DFT results

1. gallium nitride, nearest-neighbor Mn(Ga)–Si(Ga) pair, charge +1, spin 2, about Cs symmetry, nucleus: Ga with 4 N at 1.93 to 2.01 Å, 3.13 Å from the atom with the most spin, mean of 2 alike: hybrid DFT (HSE06) (remark: the isotropic part lacks core polarization) principal ⁶⁹Ga hyperfine value (smallest in size) 10.6 MHz, principal ⁶⁹Ga hyperfine value (middle in size) 10.9 MHz, principal ⁶⁹Ga hyperfine value (largest in size) 13.0 MHz
2. beta-gallium oxide, nearest-neighbor Be(Ga)–Ca(Ga) pair, charge -1, spin 1/2, on the Ga site with 4 O at a mean 1.84 Å and the Ga site with 6 O at a mean 2.00 Å, about C1 symmetry, nucleus: Ga with 6 O at 1.92 to 2.06 Å, 2.06 Å from the atom with the most spin: hybrid DFT (HSE06) (remark: the isotropic part lacks core polarization) principal ⁶⁹Ga hyperfine value (smallest in size) -47.2 MHz, principal ⁶⁹Ga hyperfine value (middle in size) -48.0 MHz, principal ⁶⁹Ga hyperfine value (largest in size) -48.8 MHz